DFT results

| formula | case | functional | trap level E$_t$ − E$_v$ (+/−) [eV] | trap depth E$_c$ − E$_t$ (+/−) [eV] |
|---|---|---|---|---|
| orthorhombic BaO$_3$Si | P atom occupying a Si lattice site (P$_{\mathrm{Si}}$) | HSE06 | 5.02 | 1.37 |